Computed values

KCuO3 (Pm-3m); r²SCAN, from the Fermi surface; average plasma frequency: 4.39 eV
PdIn2 (I4/mcm); r²SCAN+rVV10, from the Fermi surface; average plasma frequency: 6.68 eV
Li2PdPt (Pnma); r²SCAN+rVV10, from the Fermi surface; average plasma frequency: 6.51 eV
Sc5Zr5Si6 (Amm2); r²SCAN, from the Fermi surface; average plasma frequency: 1.78 eV
SrNi2P2 (I4/mmm); r²SCAN, from the Fermi surface; average plasma frequency: 4.89 eV
Ca3Pd2H7 (I4/mmm); r²SCAN+rVV10, from the Fermi surface; average plasma frequency: 3.99 eV
ScZn10Al2 (Immm); r²SCAN+rVV10, from the Fermi surface; average plasma frequency: 5.05 eV
LaIr2B2 (Fddd); r²SCAN+rVV10, from the Fermi surface; average plasma frequency: 3.70 eV
CaRh2B2 (Fddd); r²SCAN, from the Fermi surface; average plasma frequency: 2.32 eV
LiLuPd2 (P4/mmm); r²SCAN, from the Fermi surface; average plasma frequency: 4.21 eV
NbTeSe (P3m1); r²SCAN, from the Fermi surface; average plasma frequency: 3.88 eV
CsPd4Bi5 (P-6m2); r²SCAN+rVV10, from the Fermi surface; average plasma frequency: 3.74 eV
Nb4NiP (P4/mcc); r²SCAN+rVV10, from the Fermi surface; average plasma frequency: 2.94 eV
Ni3P (R3); PBEsol, from the Fermi surface; average plasma frequency: 2.28 eV
KYNi3As3O (P4/nmm); PBEsol, from the Fermi surface; average plasma frequency: 4.23 eV
Ti2Mo3Si3 (Cmcm); r²SCAN+rVV10, from the Fermi surface; average plasma frequency: 3.22 eV
CaIn5N2 (P-3m1); r²SCAN+rVV10, from the Fermi surface; average plasma frequency: 4.48 eV
CsOs3O9 (P6/mmm); r²SCAN, from the Fermi surface; average plasma frequency: 4.90 eV
La3Tl5 (Cmcm); r²SCAN+rVV10, from the Fermi surface; average plasma frequency: 2.32 eV
SrIn4PbTe2 (Cmcm); r²SCAN+rVV10, from the Fermi surface; average plasma frequency: 4.33 eV
PbSc2Zr2O6 (I4/mmm); r²SCAN, from the Fermi surface; average plasma frequency: 4.05 eV
TaWTe (P4/nmm); r²SCAN+rVV10, from the Fermi surface; average plasma frequency: 3.80 eV
Nb2PTe2 (P-3m1); r²SCAN+rVV10, from the Fermi surface; average plasma frequency: 3.51 eV
NbFeRu2 (P4/mmm); r²SCAN, from the Fermi surface; average plasma frequency: 3.89 eV
Mg3Al6Pb2C5 (P-3m1); r²SCAN+rVV10, from the Fermi surface; average plasma frequency: 5.08 eV
ScCoC2 (P4/nmm); r²SCAN, from the Fermi surface; average plasma frequency: 2.81 eV
ReAl6 (Cmcm); r²SCAN+rVV10, from the Fermi surface; average plasma frequency: 3.21 eV
Mg6Ni16P7 (Fm-3m); r²SCAN, from the Fermi surface; average plasma frequency: 3.45 eV
Pa14Ni8Cu42Al (P-6); r²SCAN, from the Fermi surface; average plasma frequency: 0.91 eV
PrPt4B (P6/mmm); PBEsol, from the Fermi surface; average plasma frequency: 3.83 eV
TaPt3 (P21/m); r²SCAN, from the Fermi surface; average plasma frequency: 2.63 eV
Ti36Al20N21 (P3m1); r²SCAN, from the Fermi surface; average plasma frequency: 3.16 eV